First-principles data

According to r2SCAN+rVV10, P-6m2 NbN(10-10) on P-3m1 CaMg2As2(0001), fit 4 has a shortest film–substrate distance of 1.94 Å and an interface dipole of 1.57 eV.
At the r2SCAN+rVV10 level, the Nb3Ge(100) [Pm-3n]/La2Sn2O7(100) [Fd-3m] interface shows a shortest film–substrate distance of 1.94 Å.
At the r2SCAN+rVV10 level, the RuAl(100) [Pm-3m]/GaBO3(10-11) [R-3c] interface shows a shortest film–substrate distance of 2.00 Å and an interface dipole of 0.0112 eV.
According to r2SCAN+rVV10, Pnma TiSi(001) on Pnma SnSe(100) has a shortest film–substrate distance of 2.37 Å and an interface dipole of 0.375 eV.
According to r2SCAN+rVV10, the CoPt(100) [P4/mmm]/HfO2(001) [P4_2/nmc] interface, fit 2 has a shortest film–substrate distance of 1.97 Å and an interface dipole of -0.102 eV.
At the r2SCAN+rVV10 level, Fm-3m Au(100) on I4/mmm Rb2CaH4(001) shows a shortest film–substrate distance of 1.79 Å and an interface dipole of 3.97 eV.
At the r2SCAN+rVV10 level, the Pd4S(001) [P-42_1c]/HfZrO4(001) [P2_1] [ferroelectric hafnia (100)] interface shows a shortest film–substrate distance of 2.15 Å and an interface dipole of -0.372 eV.
According to r2SCAN+rVV10, the YMg(100) [Pm-3m]/Sr2Si(001) [Pnma] interface has a shortest film–substrate distance of 2.98 Å and an interface dipole of 0.919 eV.
At the r2SCAN+rVV10 level, Fm-3m LaS(100) on P-42m AgIn5Se8(001) shows a shortest film–substrate distance of 3.04 Å and an interface dipole of -2.45 eV.
At the r2SCAN+rVV10 level, the Ti4O5(001) [I4/m]/BaSnO3(100) [Pm-3m] interface shows a shortest film–substrate distance of 2.03 Å and an interface dipole of -1.22 eV.
At the r2SCAN+rVV10 level, the Re(10-11) [P6_3/mmc]/CdP2(100) [Pna2_1] interface shows a shortest film–substrate distance of 2.31 Å and an interface dipole of 1.02 eV.
According to r2SCAN+rVV10, the LaRh2(100) [Fd-3m]/MoO3(100) [Pnma] interface has a shortest film–substrate distance of 2.09 Å and an interface dipole of -3.79 eV.
According to r2SCAN+rVV10, the Re(10-10) [P6_3/mmc]/DyCl3(010) [Cmcm] interface has a shortest film–substrate distance of 2.64 Å and an interface dipole of 0.811 eV.
According to r2SCAN+rVV10, the Mg2SiO4(101) [Pnma]/MgAl2O4(100) [Fd-3m] interface, fit 2 has a shortest film–substrate distance of 1.75 Å.
At the r2SCAN+rVV10 level, the Zr5Si3(10-10) [P6_3/mcm]/LaAlO3(01-12) [R-3c] interface shows a shortest film–substrate distance of 2.01 Å.
According to r2SCAN+rVV10, the Ni3P(110) [I-4]/PtAs2(100) [Pa-3] interface has a shortest film–substrate distance of 2.22 Å and an interface dipole of -0.315 eV.
At the r2SCAN+rVV10 level, the NiAl(111) [Pm-3m]/SrSb2O6(10-11) [P-31m] interface shows a shortest film–substrate distance of 1.72 Å and an interface dipole of -0.715 eV.
At the r2SCAN+rVV10 level, the Y2C(0001) [R-3m]/SiSe2(010) [Ibam] interface shows a shortest film–substrate distance of 2.83 Å and an interface dipole of -0.332 eV.
At the r2SCAN+rVV10 level, the TaB2(10-11) [P6/mmm]/PbZrO3(100) [Pbam] interface shows a shortest film–substrate distance of 2.08 Å and an interface dipole of 0.995 eV.
At the r2SCAN+rVV10 level, the PtSi(101) [Pnma]/LaAlO3(110) [Pm-3m] interface shows a shortest film–substrate distance of 1.70 Å and an interface dipole of 1.37 eV.
According to r2SCAN+rVV10, the Cu15Si4(100) [I-43d]/SrZrO3(100) [Pm-3m] interface has a shortest film–substrate distance of 1.69 Å and an interface dipole of 3.26 eV.
At the r2SCAN+rVV10 level, the Re(0001) [P6_3/mmc]/As2Se3(010) [P2_1/c] interface shows a shortest film–substrate distance of 2.43 Å and an interface dipole of 0.183 eV.
According to r2SCAN+rVV10, the CuS(0001) [P6_3/mmc]/Si2N2O(010) [Cmc2_1] interface has a shortest film–substrate distance of 1.95 Å.
At the r2SCAN+rVV10 level, the Pt(100) [Fm-3m]/Cu3TaS4(100) [P-43m] interface shows a shortest film–substrate distance of 2.27 Å.